Computed values

PET-MAD-S 1.6 (machine-learned potential) gives GaInN₂ (Cm) (-1.5% axial strain in the [001] direction) a strain energy of 1.841 meV/atom and a longitudinal stress in uniaxial tension (+) or compression (−) of -3.028 GPa.
GFN1-xTB (tight binding) gives InAl₃P₄ (P4̄3m) (-0.5% axial strain in the [001] direction) a strain energy of 0.096 meV/atom and a longitudinal stress in uniaxial tension (+) or compression (−) of -0.278 GPa.
GGA-PBEsol predicts that GaBP₂ (P3m1) (+0.5% equibiaxial strain in (0001)) has a strain energy of 0.599 meV/atom and a mean biaxial stress (tension positive) of 1.247 GPa.
GGA-PBE gives Zn₂CdMgO₄ (P3m1) (+0.75% equibiaxial strain in (112̄0)) a strain energy of 0.545 meV/atom and a mean biaxial stress (tension positive) of 1.286 GPa.